* gaseous LuI, name: lutetium monoiodide: binary-encounter-Bethe (BEB) theory on G0W0 levels//ωB97X-D3(BJ) (remark: not checked against measurements) maximum total electron-impact ionization cross section 11.4 Å², electron energy E_max at peak ionization cross section 53 eV
* cassiterite (stannic oxide), Ar interstitial (Ar_i), in the most stable geometry along its diffusion pathway: HSE06 (remark: not checked against measurements) lowest principal elastic dipole moment at charge 0 (positive sign: defect expands the lattice) 11.3 eV, intermediate eigenvalue of the elastic dipole tensor in charge state 0 (positive for lattice expansion) 18.4 eV, largest principal value of the elastic dipole tensor in charge state 0 (positive for lattice expansion) 18.4 eV
* Sc-substituted polar orthorhombic ZrO2 with Sc on 12.5% of cation sites and 3.12% of the O sites vacant to compensate it, (001) thin film under -2% epitaxial strain, equal biaxial, one Zr28Sc4O62 SQS supercell, single-domain, Cartesian 1 along the longest lattice vector of the polar cell, 3 along +P with fluorite as the zero of polarization: r2SCAN (remark: not checked against measurements; the polar phase is strongly distorted) C44 65 GPa, C55 58 GPa, C66 97 GPa
* cubic gallium(III) arsenide, Cu–vacancy defect pair (CuGa–VAs), charge -1, atom: Cu with 3 As at 2.30 to 2.31 Å, part of the defect: HSE06 ΔSCF on r²SCAN geometries (remark: such values missed their lab check, which had only other elements; one k-point can split like atoms by about 0.3 eV) Cu 2p BE shift referenced to the copper-on-gallium defect with charge -2 0.46 eV
* free pair of neutral rhenium and osmium atoms, lowest-lying state found, classical elastic scattering, repulsive part of the interaction, vs. relative kinetic energy: scalar-relativistic MP2 (remark: not checked against measurements; less sure, as one determinant describes the pair poorly; far from CCSD(T), as second order isn't enough) momentum transfer cross-section σ_mt at a collision energy of 100 eV 5.10 Å²
* gaseous MnCl(CO)3, name: tricarbonylchloromanganese: CCSD(T)//ωB97X-D3(BJ) (remark: not checked against measurements; spin-contaminated) vertical electron affinity (VEA) 1.71 eV, adiabatic electron affinity EA_ad 2.07 eV, anion VDE 2.34 eV
* amorphous In-Ga-O with In:Ga = 1:5, In atom (neighbours O at 2.05, 2.11, 2.14, 2.14, 2.25 and 2.48 Å; nearest metal Ga at 3.11 Å), defect-free quenched configuration #6: LAK ΔSCF on r²SCAN geometries (remark: not checked against measurements; a learned potential made the glass) In 3d core-level shift (CLS) from the mean In binding energy in the pristine film 0.05 eV
* HfSiO4 (I41/amd), Be on Hf's site: DD-RSH-CAM nearest-neighbour distance d_NN of Be (neighbour: O), charge +3 1.54 Å, displacement of Be from the lattice site in charge state +3 1.23 Å, nearest-neighbour distance d_NN of Be (neighbour: O), charge +2 1.55 Å, displacement of Be from the lattice site in charge state +2 1.15 Å, nearest-neighbour distance d_NN of Be (neighbour: O), charge 0 1.55 Å, displacement of Be from the lattice site in charge state 0 1.22 Å
* zinc-blende Si0.5Ge0.5, Co incorporated on the Si sublattice (CoSi), an ordered alloy, charge 0, spin 1/2, about C3v symmetry, nucleus: Ge with 3 Si at 2.39 to 2.41 Å and 1 Co at 2.40 Å, 2.4 Å from the atom with the most spin, mean of 3 alike: DD-PBE0 on HSE06 geometries (remark: may be spin-contaminated) Voronoi atomic spin population ρ -0.070 electrons
* Ni5Al3 (Cmmm, #65), N–vacancy defect pair (N_i–v_Ni), Ni vacancy at the 4e site, setting with a < b: PBEsol (remark: not checked against measurements) formation energy relative to the most stable N site in the extreme Ni-rich limit, where a native defect has zero formation energy 0.54 eV, formation energy relative to the most stable N site in the extreme Al-rich limit, where a native defect has zero formation energy 0.20 eV, formation energy relative to the most stable N site, at the midpoint of the chemical potential range 0.37 eV
* (0001) face of wurtzite-structure ZnO after hydroxylation, carrying 5.6 OH bridges per nm², surface O atom (bonded to H and Zn; accepting an H bond from O; 0.6 Å above the adsorbate-free surface's top heavy atom) beside the adsorbed product of the step OH* + H2O2 → OOH* + H2O, at a coverage of 0.92/nm²: PBEsol ΔSCF on r²SCAN+rVV10 geometries (remark: the slab has an unscreened polarization field; the slab's own field lowers the top's lines by roughly 0.2 eV against the substrate's; the product may have lower forms) binding energy E_b of the oxygen 1s level with respect to the vacuum level of the surface without adsorbates (calibrated to one measured line) 534.32 eV, O 1s chemical shift referenced to the substrate's own O 1s line 0.80 eV
* pristine Ru(0001) slab, band of the symmetric C-H stretch of CH3 bonded to Si (one mode per cell) at the reacting site after the step SiHMe3 → SiMe3* + H*, cell area 1.0 nm²: r²SCAN+rVV10 (remark: such values missed their lab check in r2SCAN+rVV10; the product may have lower forms) harmonic normal-mode frequency 2995 cm^-1, Morse-estimated fundamental ν_01 2867 cm^-1, harmonic frequency with H replaced by D 2150 cm^-1
* reaction SiF4* → SiF3* + F* on Si-terminated MnP-type RhSi(011) (axes b < a < c) precovered with 15.2 Si per nm², surface cell area 1.58 nm²: r²SCAN+rVV10//rev-vdW-DF2 (remark: the same calculation in rev-vdW-DF2 missed its lab check on clean surfaces' barriers) activation barrier relative to the adsorbed reactant 0.85 eV, E_a,rev (from separately adsorbed products) 1.60 eV, transition-state level on the energy profile, with the gas-phase reactant as zero 0.56 eV
* monoclinic ZrO2(-111), initially bare, with O replaced by 2 F at 10.5 per nm², recoil ejection of ZrF from the surface, one trajectory at a recoil energy of 19.78 eV, collective outward-normal kick to ZrF including bridging ligands, 3 Zr-O, 4 Zr-F and 1 F-Zr surface bonds, Zr 4.33 Å below the highest atom, 1.33 nm² cell, 0 K: r²SCAN molecular dynamics (remark: may be off, as the trajectory didn't conserve energy well) potential energy gained by the system at time 84.69 fs 9.31 eV, potential energy gained by the system at time 101.42 fs 10.85 eV, potential energy gained by the system at time 123.56 fs 12.03 eV, potential energy gained by the system at time 160.08 fs 12.26 eV, potential energy gained by the system at time 193.18 fs 12.66 eV, potential energy gained by the system at time 231.7 fs 12.90 eV
* gas-phase protolysis TaH3Cp2 + CH3SH → TaH3(CH3S)Cp + CpH: PBE0-D3(BJ)//ωB97X-D3(BJ) (remark: the same calculation in ωB97M-V missed its lab check on activation energies; part of the path wasn't followed, so the barrier may be higher) activation enthalpy at 298 K relative to the separated reactants on the singlet surface 150.4 kJ mol⁻¹
* purple gold (Fm-3m, #225), v_Al migration, self-diffusion, chemical potentials bounded by the elemental phases or spontaneous vacancy formation, competing compounds not considered: optB86b-vdW on r²SCAN geometries (remark: the same calculation in r2SCAN missed its lab check; diffusion in real samples may be far faster) activation energy for diffusion including vacancy formation in the gold-rich limit 1.97 eV, activation energy for diffusion including vacancy formation in the aluminum-rich limit 2.63 eV
* initially bare Nb(110), after adsorbing 13.0 F per nm², removal of one surface atom as NbF5(g), 0.92 nm² cell: rev-vdW-DF2//r²SCAN+rVV10 (remark: not checked against measurements; an upper bound) removal energy at the easiest site found, with any ligands taken from the surface 7.40 eV
* MoSi2 (C11b), (114)[1-10] symmetric tilt GB, Mn on Si site, solute concentration at the boundary of 1 atom/0.81 nm²: r2SCAN (remark: not checked against measurements; the host has moments that may be an artifact; the fracture surfaces are metastable) ΔW_sep per solute atom (Rice-Wang), solute at the most stable site of either fracture surface, negative for embrittlement 0.68 eV, areal change in separation energy caused by the solute, for the most favorable site on either fracture surface 0.13 J m-2, ΔE_seg,surf vs substitutional site in bulk MoSi2, most stable site on either fracture surface, negative if bound -0.90 eV
* CH2C(O)CHCC* → CH2CCHCC* + O* on the Al-terminated NiAl(100) surface: rev-vdW-DF2 (remark: this method missed its lab check; no saddle was found on the path) maximum energy along the proposed reaction path, relative to the adsorbed reactant 0.82 eV
* ruthenium monoaluminide (Pm-3m, #221), randomly distributed P_Al substitutional defects, concentration 6% on the aluminum sublattice, 2.8 per 100 sites overall: PBEsol root-mean-square displacement of atoms from their ideal lattice positions 0.06 Å, ε_max, largest principal strain against the volume-matched perfect crystal, in any cell, ±2 pp 0.2 %
* substitutional In on an Hf site near the amorphous HfO2/amorphous In3GaZn2O8 interface, 2.1 Å deep in the a-HfO2 layer measured from interface 2, bonded to 7 O: HSE06 (remark: one site in one model; a metastable level; the glass itself may hold the carrier; this method missed its lab check) thermodynamic transition level ε(0/-1) relative to the valence band maximum of amorphous In3GaZn2O8 0.74 eV, (0/-1) charge transition level below the CBM of amorphous In3GaZn2O8 1.52 eV, thermodynamic transition level ε(0/-1) relative to the valence band maximum of amorphous HfO2 0.68 eV, (0/-1) charge transition level below the CBM of amorphous HfO2 4.87 eV
* Ge(111), with one H on each top Ge atom, after adsorbing 9.6 H per nm², removal of one surface atom as GeH3(g), 1.25 nm² cell: HSE06//r²SCAN+rVV10 (remark: not checked against measurements; a rebuilt layer, which a real surface needn't reach; an upper bound) removal energy at the easiest site found, with any ligands taken from the surface 3.15 eV
* hafnium mononitride (Fm-3m, #225), under uniaxial tension along [110], all other stress components relaxed: PBEsol true stress in tension at 1% strain 3.72 GPa, true stress in tension at 2.5% strain 8.92 GPa, true stress in tension at 5% strain 16.8 GPa, true stress in tension at 7.5% strain 24.1 GPa, true stress in tension at 10% strain 30.3 GPa, true stress in tension at 12.5% strain 35.7 GPa
* MoO2I2 on Al/Mo(321) at an Al precoverage of 5.4 atoms/nm², surface cell area 1.11 nm²: RPBE//rev-vdW-DF2 (remark: the same calculation in rev-vdW-DF2 missed its lab check on clean surfaces; it may split as it lands; the clean surface was searched harder than the layer) ΔΔE_ads vs. clean surface (positive = weaker binding) 1.23 eV
* the reactant complex of the gas-phase abstraction W(CH3)6 + O → W(CH2)(CH3)5 + OH, triplet: ωB97M-V//ωB97X-D3(BJ) (remark: not checked against measurements) enthalpy change from the free reactants at 298 K -4.1 kJ mol⁻¹
* Ir(111)-(2×2) with 0.25 ML of O in fcc sites, Cl atom (bonded to 3 Ir of the surface) of reacted MoOCl4 (split into Cl3MoO (on Ir and O) and Cl (on Ir)), at a coverage of 0.98/nm²: r²SCAN ΔSCF on r²SCAN+rVV10 geometries (remark: its lab check passed, but had no case like this; other products may be lower) binding energy of the Cl 2p3/2 photoemission line (zero at the Fermi level, calibrated using one measured line) 198.50 eV
* C (Fd-3m), Ba on C's site, charge +2, 2 unpaired electrons: HSE06 (remark: from a small supercell, whose images affect the defect strongly; one k-point may split these falsely by several percent) on-site spring constant k_min of barium in the most compliant direction 27.7 eV/Å², on-site IFC of Ba (intermediate axis) 30.9 eV/Å², on-site IFC of Ba (stiffest axis) 33.3 eV/Å²
* monoclinic hafnium dioxide, Ca–N defect pair (CaHf–NO), charge 0, spin 1/2, on the O site with 3 Hf at a mean 2.08 Å, about C1 symmetry, nucleus: O with 3 Hf at 2.05 to 2.12 Å, 2.53 Å from the atom with the most spin: r²SCAN on HSE06 geometries C_Q(¹⁷O) -0.79 MHz, Voronoi atomic spin population ρ 0.033 electrons
* InSb (F-43m) with Se on 6.25% of the Sb sites (9.0×10²⁰ cm⁻³), periodic array of neutral dopants, at the undoped r2SCAN+rVV10 lattice, no spin-orbit coupling: HSE06 on r²SCAN geometries (remark: not checked against measurements) cell volume times rms matrix element of the dopant potential between conduction states separated by 0.96 Å⁻¹ and lying 0.72 eV from the band edge 100 eV Å³
* Si(100)-2×1 surface with one OH and one H per dimer and all OH groups aligned on one side of the row, reaction O-H* + O-InMe2* → (O)2InMe* + CH4 (later ligand exchange; following O-H* + InMe3 → O-InMe2* + CH4; the grafted In is bonded to one O and one OH of the surface), 1.18 nm² supercell: HSE06-D3(BJ)//r²SCAN+rVV10 (remark: r2SCAN+rVV10 missed its lab check on barriers) activation energy E_a 1.16 eV, reverse barrier height measured from the adsorbed product state 1.29 eV
* 3C-carborundum (F-43m, #216), B–B defect pair (BSi–BSi), 3C, q = -1, Cs symmetry: HSE06 at r²SCAN's lattice mean B–C distance over 3 neighbors of the defect B with the shorter nearest-C distance 1.657 Å, d(B–C) (4th shortest bond at the defect) 1.675 Å
* bare W(110), band of the C-H stretch of CH3 bonded to N (the higher in wavenumber of 2 such; 2 modes per cell) at the reacting site after the step SiMe3(NMe2) → SiMe3* + NMe2*, 1.1 nm² cell: rev-vdW-DF2 (remark: the product may have lower forms) avg. bond length (stretching bonds) 1.109 Å